Computed values

Formula & Space group & Theory & Result \\
\hline
AuGaSe$_{2}$ & I-42m, #121 & PET-OMAD-S (machine-learned potential) & Voigt–Reuss–Hill shear modulus 8.51 GPa; polycrystalline Young's modulus (Hill) 23.32 GPa; c$_{11}$ 53.95 GPa; c$_{12}$ 44.68 GPa; c$_{13}$ 11.90 GPa; c$_{33}$ 40.73 GPa \\
LaY5As5P & Cm & PET-MAD-S 1.6 (machine-learned potential) & Voigt–Reuss–Hill shear modulus 52.72 GPa; polycrystalline Young's modulus (Hill) 127.5 GPa; highest Γ-point phonon frequency of the simulation cell 252.4 1/cm; alloy formation enthalpy from the C2/m parent compounds LaY$_{5}$As$_{6}$ and LaY$_{5}$P$_{6}$ 0.014 meV per atom; Poisson's ratio ν$_{H}$ in the Hill approximation 0.209; polycrystalline longitudinal sound velocity 5.132 km s⁻¹ \\
NaLiTe & P-62m, #189 & PBEsol & Voigt–Reuss–Hill shear modulus 17.63 GPa; polycrystalline Young's modulus (Hill) 43.19 GPa; c$_{11}$ 47.64 GPa; c$_{12}$ 13.53 GPa \\
Mn$_{2}$Fe$_{4}$PdPtCo$_{4}$ & C2/m, #12 & MACE-MPA-0 (machine-learned potential) & Voigt–Reuss–Hill shear modulus 45.97 GPa; polycrystalline Young's modulus (Hill) 126.9 GPa; highest Γ-point phonon frequency of the simulation cell 279.6 1/cm; Poisson's ratio ν$_{H}$ in the Hill approximation 0.380; polycrystalline longitudinal sound velocity 5.009 km s⁻¹; speed of sound (shear waves, polycrystal) 2.205 km s⁻¹ \\